Computed values

| Crystal | Space group | Theory | Remark | Result |
|---|---|---|---|---|
| LiCdCoF<sub>6</sub> | C2/c | r2SCAN+U | has imaginary modes; without LO-TO splitting | highest optical phonon frequency at Γ 594 cm⁻¹ |
| C<sub>12</sub>H<sub>16</sub>K<sub>2</sub>N<sub>12</sub>O<sub>16</sub>Zn | C2/m | r2SCAN and r2SCAN+rVV10 | - | highest longitudinal-optic (LO) polar mode frequency 3490 cm⁻¹ |